SevenNet-0 (machine-learned potential) predicts that the (10-10) face of SrPtIn in P-62m (6.6 Å thick) has a surface energy per unit area of 0.55 J/m2.
LDA gives the (100) face of Ta2Al3 in Fdd2 (4.6 Å thick) (remark: doubtful: it includes the strain energy of another functional's geometry) a surface energy per unit area of 1.91 J/m2.
N12 gives the (101) surface of Nb4VGe3 in I4/mcm (11.2 Å film) (remark: doubtful: it includes the strain energy of another functional's geometry) a surface energy per unit area of 2.30 J/m2.
HISS+SOC gives the (110) face of RbTlO in C2/m (10.6 Å thick) (remark: doubtful: it includes the strain energy of another functional's geometry) a surface energy per unit area of 0.22 J/m2.
optPBE-vdW gives the (010) face of Sr2ScNbO6 in P2_1/c (11.4 Å thick) (remark: doubtful: it includes the strain energy of another functional's geometry) a surface energy per unit area of 1.34 J/m2.
PBEsol predicts that the (001) face of Fe6AlSi5 in Immm (5.8 Å thick) has a surface energy per unit area of 2.35 J/m2.
HSE06 gives the (001) face of ordered Cd0.8Hg0.2O in I4/m (9.4 Å thick) (remark: doubtful: it includes the strain energy of another functional's geometry) a surface energy per unit area of 0.58 J/m2.
r2SCAN predicts that the (100) surface of MnNi3 in I4/mmm (7.0 Å film) has a surface energy per unit area of 2.38 J/m2.
HSE06 gives the (101) face of Ta5WRu4 in P4/mmm (9.4 Å thick) (remark: doubtful: it includes the strain energy of another functional's geometry) a surface energy per unit area of 2.98 J/m2.
r2SCAN+SOC gives the (10-10) face of Zr6ZnSb2 in P-62m (6.6 Å thick) (remark: doubtful: it includes the strain energy of another functional's geometry) a surface energy per unit area of 1.70 J/m2.
r2SCAN+rVV10 gives the (100) face of Pb3CdS4 in Imm2 (4.1 Å thick) a surface energy per unit area of 0.35 J/m2.
PBEsol gives the (110) face of Cr5Ir in P4/mmm (8.0 Å thick) (remark: doubtful) a surface energy per unit area of 3.29 J/m2.
EAM (force field) predicts that the (001) face of Ta2WMo8 in C2/m (13.6 Å thick) has a surface energy per unit area of 2.64 J/m2.
HSE06 gives the (100) surface of Au2Cu2SnSb in I4mm (4.2 Å film) (remark: doubtful: it includes the strain energy of another functional's geometry) a surface energy per unit area of 0.63 J/m2.
HISS+SOC predicts that the (100) face of La4RuIr in Cmmm (14.1 Å thick) (remark: doubtful: it includes the strain energy of another functional's geometry) has a surface energy per unit area of 0.68 J/m2.
HSE03 gives the (110) surface of La5SnTe4 in I4/m (14.4 Å film) (remark: doubtful: it includes the strain energy of another functional's geometry) a surface energy per unit area of 0.57 J/m2.
mBEEF predicts that the (110) face of Y3Rh2Sn in P4/mmm (9.5 Å thick) (remark: doubtful: it includes the strain energy of another functional's geometry) has a surface energy per unit area of 1.07 J/m2.
WC predicts that the (010) face of V5MnRu6 in Cmmm (18.9 Å thick) (remark: not the ground state; doubtful: it includes the strain energy of another functional's geometry) has a surface energy per unit area of 2.91 J/m2.
vdW-DF2 gives the (100) face of LaAu2In2 in I4/mmm (4.4 Å thick) (remark: doubtful: it includes the strain energy of another functional's geometry) a surface energy per unit area of 0.53 J/m2.
HSE06 predicts that the (010) face of Bi3AsSe2 in C2/c (20.7 Å thick) (remark: doubtful: it includes the strain energy of another functional's geometry) has a surface energy per unit area of 0.14 J/m2.
PBEsol gives the (010) face of Pd3Au2Al in Cmmm (12.4 Å thick) a surface energy per unit area of 1.67 J/m2.
r2SCAN predicts that the (101) face of Sr5O4 in I4/m (8.8 Å thick) has a surface energy per unit area of 0.63 J/m2.
r2SCAN gives the (11-20) surface of BaLa2Co in P-3m1 (4.1 Å film) a surface energy per unit area of 0.68 J/m2.
r2SCAN+rVV10+SOC gives the (110) face of CaScAu4 in P4/mmm (10.1 Å thick) (remark: doubtful: it includes the strain energy of another functional's geometry) a surface energy per unit area of 1.09 J/m2.